| compound | symmetry | system | method | remark | result |
|---|---|---|---|---|---|
| a single Cu adatom at an A step (with a square microfacet), with Zn in every second site of its edge, of Cu(111) | - | - | GGA-PBEsol | the same calculation in r2SCAN+rVV10 missed its lab check on barriers; the added element's arrangement is assumed | hopping barrier on the upper terrace 0.060 eV; hopping barrier along the step's foot 0.363 eV; barrier for descending the step by a hop, from its upper edge 0.611 eV; Ehrlich-Schwoebel barrier by a hop (descent saddle less terrace saddle) 0.524 eV; barrier for descending the step by exchange, from its upper edge 0.291 eV; Ehrlich-Schwoebel barrier by exchange (descent saddle less terrace saddle) 0.203 eV |
| electron-impact fragmentation of HfBr3 gas into the cation HfBr2⁺ and the atomic anion Br⁻ | - | - | r²SCAN-D4//ωB97X-D3(BJ) | not checked against measurements | thermochemical threshold energy at 0 K 8.65 eV |
| B1 MgO | - | Cl_O defect, growth conditions chosen to minimise the dopant's formation energy, chemical potentials of -3.24 eV (Cl) and -5.95 eV (O) referenced to the elements | r²SCAN with HSE06 band edges + a hydrogenic model with r²SCAN's band mass | not checked against measurements | formation energy with Fermi level at valence band top (charge 0) 5.03 eV |
| cubic Ta | Im-3m | In substituting for Ta at the (112) coherent twin boundary, with an in-plane translation away from the ideal structure | r²SCAN | not checked against measurements | segregation energy (on the site nearest the fault plane, negative if bound) -0.012 eV |
| InGaZnO4 in the amorphous state | - | O atom (of a hydroxyl; neighbours Ga at 1.88 Å (which has 4 O), Zn at 2.09 Å (5 O), Zn at 2.25 Å (5 O); H at 0.974 Å; 0.97 Å from the defect) at interstitial H (charge +1; as a hydroxyl; nearest metals Ga at 2.4 Å, Zn at 2.5 Å, Zn at 2.7 Å, Zn at 2.8 Å and Ga at 3.0 Å) | r²SCAN with half a core hole | such values missed their lab check; a learned potential made the glass | shift of the onset of the O K-edge absorption (relative to the same atom without the defect) 2.62 eV; shift of the centroid of the O K-edge absorption (relative to the same atom without the defect) 1.10 eV |
| FeB-type YPt | Pnma | r2SCAN structure, axes b < c < a | GGA-PBEsol | - | ballistic conductance per area (across the (111) plane) 0.472 ×10¹⁵ S/m² |
| beta-Ga2O3 | C2/m | N_O-H_i pair, lowest formation energy configuration for each q | HSE | the pair may not be bound; not checked against measurements | transition level above valence band (+2/0) 1.18 eV; pressure coefficient of the transition level's height above the valence band (+2/0) -9 meV/GPa; pressure coefficient of the transition level's depth below the conduction band (+2/0) 55 meV/GPa |
| cubic C | Fd-3m | C knock-on, primary knock-on atom with 4 bonds to C, directed along [-1 -0.48 0.9], 16° from head-on with a bonded neighbor, aimed 0.4 Å wide of the C atom 1.5 Å ahead, 184-atom system at 0 K | r²SCAN molecular dynamics | - | farthest excursion of the struck atom (after a recoil of 11.9 eV) 0.60 Å; farthest excursion of the struck atom (after a recoil of 20.6 eV) 0.76 Å; farthest excursion of the struck atom (after a recoil of 24.8 eV) 0.85 Å; farthest excursion of the struck atom (after a recoil of 29.7 eV) 0.98 Å; farthest excursion of the struck atom (after a recoil of 35.7 eV) 1.19 Å; farthest excursion of the struck atom (after a recoil of 42.8 eV) 1.46 Å |
| amorphous In-Ga-Zn-O (In:Ga:Zn = 1:3:6) | - | Ga atom (neighbours O at 1.80, 1.89 and 1.89 Å; H at 1.60 Å; nearest metal Zn at 3.04 Å; 1.6 Å from the defect) at an O vacancy holding two H (charge +2; as one H on metal and a hydroxyl; the missing O was bonded to 1 Ga and 3 Zn; nearest metals Ga at 1.7 Å, Zn at 2.0 Å, Zn at 2.1 Å, Zn at 2.4 Å and Ga at 3.3 Å) | HSE06 on r²SCAN geometries | such values missed their lab check; a learned potential made the glass; includes a lasting rearrangement of the glass | quadrupole coupling C_Q of ⁷¹Ga -20.3 MHz; field-gradient asymmetry η 0.37 |
| Cu solute at the bcc Mo Σ5 (001) twist grain boundary | - | solute coverage of one atom per 0.99 nm² | GGA-PBEsol | only its sign in r2SCAN was checked against measurements | Rice-Wang change in the work of separation per solute atom (negative if embrittling) (solute at its most stable site on either fracture surface) -0.90 eV |
| fcc La | Fm-3m | r2SCAN-relaxed structure | r²SCAN + Boltzmann transport with a constant relaxation time | this method missed its lab check on Hall coefficients for a constant mean free path; the structure isn't fully relaxed; the lattice has imaginary phonons at 295 K in one or more functionals | ordinary weak-field Hall coefficient at 295 K (negative if electron-like) -0.289 ×10⁻¹⁰ m³/C |
| GaN(0001), with OH on three in four of the top Ga atoms and H2O on the rest | - | band of the O-H stretch of hydrogen-bonded OH2 bonded to Ga (the 3rd highest in wavenumber of 5 such; one mode per cell), 1.0 nm² cell | r²SCAN+rVV10 | the slab has an unscreened polarization field | harmonic wavenumber 2930 cm-1; harmonic wavenumber with D in place of H 2143 cm-1 |
| substitutional Ni at a site 3.1 Å below the W(100) surface | - | - | r²SCAN+rVV10 on rescaled rev-vdW-DF2 geometries | the same calculation in rev-vdW-DF2 missed its lab check on pure metals | substitution energy (Ni taken from ferromagnetic solid Ni, W returned to solid W) 1.47 eV; segregation energy (from the like site 4.6 Å deep, negative if this site is favored) 0.13 eV |
| amorphous In-Ga-Zn oxide (In:Ga:Zn = 1:1:4) | - | Zn atom (bonded to 4 O and 1 H; to 5 O without the defect; 1.86 Å from the defect) at an O vacancy holding one H (charge +1; as H on metal; the missing O was bonded to 1 In and 3 Zn; nearest metals Zn at 1.9 Å, Zn at 1.9 Å, Zn at 1.9 Å, In at 2.4 Å and Zn at 3.4 Å) | LAK on r²SCAN geometries | such values missed their lab check; a learned potential made the glass | quadrupole coupling C_Q of ⁶⁷Zn 10.7 MHz |
| gaseous RuOI2⁻ | - | doublet, anion of: diiodooxoruthenium | B2GP-PLYP-D3(BJ)//ωB97X-D3(BJ) | - | electronic energy of the quartet relative to the doublet 0.33 eV |
| SiH3(NEt2) adsorbed on fluorinated α-Al2O3(0001), with 15.3 bridging F per nm² | - | molecular adsorption, coverage 0.73 nm⁻² | ωB97M-V//r²SCAN+rVV10 | not checked against measurements | adsorption energy (negative if bound) -0.49 eV |
| Al0.67Sc0.33N (wurtzite), Lu content 16.7% of cation sites | - | 0 GPa, one Al24Sc16Lu8N48 quasirandom supercell, spatially uniform +P to −P switching through P6_3/mmc | GGA-PBEsol | not checked against measurements | switching barrier 36.6 meV per formula unit; energy of the reversed state relative to the start, with the dopants left in place 0.2 meV per formula unit; spontaneous polarization (half the charge switched along c) 84.2 μC/cm² |
| 4H-SiC(0001) slab with one H atom bonded to each top-layer Si atom | - | surface Si atom (bonded to 3 C, and to O of the adsorbate; level with the adsorbate-free surface's top heavy atom) beside reacted H2O2 (split into OH (with H from the slab, on Si) and H2O (with no bond to the surface)), surface concentration Γ = 1.02 nm⁻² | r²SCAN+rVV10 | other products may be lower | bond length Si-C 1.88 Å; bond length Si-O (to the adsorbate) 1.62 Å |
| freestanding (101)-oriented Hf0.5Zr0.5O2 thin film 8 cation layers thick, cut from the ferroelectric orthorhombic Pca2_1 phase | - | polarization along c, Hf and Zr on alternating planes, (1×2) surface cell of 74 Å² with 1 OH⁻ bound to the positive side and 1 H⁺ to the negative side | PBEsol on r²SCAN+rVV10 geometries | not checked against measurements; sensitive to the arrangement of H | vacuum level at the polarization's positive face minus that at its negative face -0.62 eV |
| single V atom on freestanding pristine monolayer 1T-SnS2 | - | - | rev-vdW-DF2 on r²SCAN+rVV10 geometries | not checked against measurements; assumes that the spin changes freely | barrier to pass through the sheet from where it lands 1.90 eV; barrier to pass through the sheet from its deepest site 3.79 eV |
| amorphous In-Ga-Zn-O (In:Ga:Zn = 2:2:1) | - | Ga atom (neighbours O at 1.86, 1.87, 1.89 and 1.91 Å; nearest metal Ga at 2.85 Å; 2.8 Å from the defect) at interstitial H (charge +1; as a hydroxyl; nearest metals Ga at 2.4 Å, Zn at 2.5 Å, Ga at 2.5 Å, Ga at 2.8 Å and In at 2.9 Å) | HSE06 on r²SCAN geometries | such values missed their lab check; a learned potential made the glass; includes a lasting rearrangement of the glass | quadrupole coupling C_Q of ⁷¹Ga 26.6 MHz; field-gradient asymmetry η 0.60 |
| the aqueous cleavage of the Si-O bond of Si(OH)2-O in the ring Si(OH)2O(SiH2O)3 (a cluster model of SiO2) by H3PO4 | - | 3 further explicit waters, etchant at 1 mol/L, associative path | PBE0-D3(BJ)/SMD//B3LYP-D4 | this method missed its lab check; in ωB97M-V/SMD it lies below a neighboring minimum, so is no barrier from that side | Gibbs energy of the third transition state relative to the separated reactants (Si-O breaks, 25 °C) 65.5 kJ/mol |
| amorphous HfO2 with 6.7 OH per 100 Å² of surface | - | reaction Ru(tmm)(CO)3 → Ru(tmm)(CO)2* + CO (Ru(tmm)(CO)3 = tricarbonyl(trimethylenemethane)ruthenium), slab cell with a surface area of 1.19 nm² | rev-vdW-DF2//r²SCAN+rVV10 | not checked against measurements; one patch of a glass that a learned potential made | reaction energy (from the separated reactants to the adsorbed products) 0.55 eV; reaction energy (from the separated reactants to the separated products) 0.84 eV; desorption energy of the gaseous product 0.29 eV |
| the aqueous oxidation of the Si-H bond of SiF3-H by H2O2 | - | 3 further explicit waters, etchant at 1 mol/L, multistep oxidation | r²SCAN-D4/SMD//B3LYP-D4 | this method missed its lab check; the change with temperature is unreliable | log10 of the Eyring rate per bond in s⁻¹ (80 °C, 1 mol/L of etchant) 7.4 |